DFT results

Q: What does DFT (PBEsol) give for Zr6AlGaN2 in Amm2?
A: The computed bandgap energy is 0.00 eV.

Q: What does MVS give for Hf3N(11-20) surface in R-3c (11.0 Å thick film)?
A: The N(E) within ~0.2 eV of E_F is 0.645 states/eV per atom.